Simulation summary

Compound & Space group & System & Functional & Result \\
\hline
BaCaTi2O6 & P4/mmm & +1.5% biaxial strain in the (001) plane & DFT-PBEsol & lowest q = 0 optical phonon frequency ν_opt (minus sign if imaginary) -200.8 cm-1 \\
SbGaNAs & Pm & - & PET-OMat-S (machine-learned potential) & lowest q = 0 optical phonon frequency ν_opt (minus sign if imaginary) 18.44 cm-1 \\
HfN (hafnium nitride) & P6₃/mmc & under biaxial strain of -3% in the (0001) plane & PET-MAD-S 1.6 (machine-learned potential) & lowest q = 0 optical phonon frequency ν_opt (minus sign if imaginary) 145.8 cm-1 \\
O₈Ta₃V & Cmmm & - & PET-OMat-S (machine-learned potential) & lowest q = 0 optical phonon frequency ν_opt (minus sign if imaginary) 89.53 cm-1 \\
AsMoSi & P4/nmm & lattice parameters set to NbSiAs values & DFT-PBE & lowest q = 0 optical phonon frequency ν_opt (minus sign if imaginary) 111.0 cm-1 \\
Fe5Ni3 & Cmmm & - & SevenNet-0 (machine-learned potential) & lowest q = 0 optical phonon frequency ν_opt (minus sign if imaginary) 62.54 cm-1 \\
Hf₂N₄WZr & Cmmm & - & PET-OMat-S (machine-learned potential) & lowest q = 0 optical phonon frequency ν_opt (minus sign if imaginary) -106.2 cm-1 \\
hexagonal close-packed lithium metal & - & +5.4% shear deformation between [11-20] and [1-100] & PET-OMat-S (machine-learned potential) & lowest q = 0 optical phonon frequency ν_opt (minus sign if imaginary) 114.5 cm-1 \\
PbGeO₃ (lead metagermanate) & R32 & - & DFT-PBE & lowest q = 0 optical phonon frequency ν_opt (minus sign if imaginary) -48.44 cm-1 \\
Cd₃LiMg₂O₈ & R3m & - & SevenNet-0 (machine-learned potential) & lowest q = 0 optical phonon frequency ν_opt (minus sign if imaginary) 45.99 cm-1 \\
C₂Cs₂Pt & P-3m1 & - & DFT-PBE & lowest q = 0 optical phonon frequency ν_opt (minus sign if imaginary) 25.69 cm-1 \\
LuPt₄Zr & F-43m & - & PET-OMat-S (machine-learned potential) & lowest q = 0 optical phonon frequency ν_opt (minus sign if imaginary) -57.14 cm-1 \\
MoSe₂ (molybdenum diselenide) & - & freestanding sheet & DFT-r2SCAN & lowest q = 0 optical phonon frequency ν_opt (minus sign if imaginary) 167.2 cm-1 \\
NbSnS4 & Cmmm & - & MACE-MPA-0 (machine-learned potential) & lowest q = 0 optical phonon frequency ν_opt (minus sign if imaginary) -59.37 cm-1 \\
RuSi₂VZr & I-4m2 & - & SevenNet-0 (machine-learned potential) & lowest q = 0 optical phonon frequency ν_opt (minus sign if imaginary) 128.4 cm-1 \\
NTi₃Y & Pm-3m & - & SevenNet-l3i5 (machine-learned potential) & lowest q = 0 optical phonon frequency ν_opt (minus sign if imaginary) 62.53 cm-1 \\
GeSi₃ & C2/m & at 1 GPa & DFT-r2SCAN & lowest q = 0 optical phonon frequency ν_opt (minus sign if imaginary) 99.41 cm-1 \\
AgAl & Pmmn & - & PET-MAD-S 1.6 (machine-learned potential) & lowest q = 0 optical phonon frequency ν_opt (minus sign if imaginary) 92.50 cm-1 \\
rock-salt TiN & Fm-3m & +2% uniaxial strain along [001], other dimensions held & MEAM (force field) & lowest q = 0 optical phonon frequency ν_opt (minus sign if imaginary) 411.0 cm-1 \\
Ga3PSb2 & Imm2 & - & SevenNet-l3i5 (machine-learned potential) & lowest q = 0 optical phonon frequency ν_opt (minus sign if imaginary) 61.79 cm-1 \\
Ge₅Si₃ & P3m1 & at 2 GPa & DFT-PBE & lowest q = 0 optical phonon frequency ν_opt (minus sign if imaginary) 50.67 cm-1 \\
beta-indium monoselenide & - & - & PBE+D3(BJ) & lowest q = 0 optical phonon frequency ν_opt (minus sign if imaginary) 10.52 cm-1 \\
B2 AlSc & - & under biaxial strain of +4.5% in the (111) plane, other dimensions fixed & PET-OMAD-S (machine-learned potential) & lowest q = 0 optical phonon frequency ν_opt (minus sign if imaginary) 237.5 cm-1 \\
LaO₆Sc₂Y & P4/mmm & - & PET-OMat-S (machine-learned potential) & lowest q = 0 optical phonon frequency ν_opt (minus sign if imaginary) -284.8 cm-1 \\
wurtzite mercury selenide & - & lattice parameters set to CdSe values & DFT-PBE & lowest q = 0 optical phonon frequency ν_opt (minus sign if imaginary) 18.26 cm-1 \\
GeSnO4 & Cmmm & +3% uniaxial strain along [010] & SevenNet-l3i5 (machine-learned potential) & lowest q = 0 optical phonon frequency ν_opt (minus sign if imaginary) 128.4 cm-1 \\
Si₅Sn & I-4m2 & lattice parameters set to GeSi₅ values & GFN1-xTB (tight binding) & lowest q = 0 optical phonon frequency ν_opt (minus sign if imaginary) 52.61 cm-1 \\
GaLa₂O₆Y & R-3 & - & MACE-MPA-0 (machine-learned potential) & lowest q = 0 optical phonon frequency ν_opt (minus sign if imaginary) 89.23 cm-1 \\
cubic cesium lead fluoride & - & under biaxial strain of -0.75% in the (001) plane & MACE-MPA-0 (machine-learned potential) & lowest q = 0 optical phonon frequency ν_opt (minus sign if imaginary) -39.59 cm-1 \\
MgO₂Zn & P3m1 & - & DFT-PBEsol & lowest q = 0 optical phonon frequency ν_opt (minus sign if imaginary) 131.0 cm-1; mean clamped-ion dielectric constant 3.804; direction-averaged n(0) 1.950 \\
KPZn & P6₃/mmc & under biaxial strain of +2% in the (0001) plane, other dimensions fixed & DFT-PBE & lowest q = 0 optical phonon frequency ν_opt (minus sign if imaginary) 53.97 cm-1 \\
AuCrTe₂ & P-3m1 & - & PET-OMat-S (machine-learned potential) & lowest q = 0 optical phonon frequency ν_opt (minus sign if imaginary) 32.63 cm-1 \\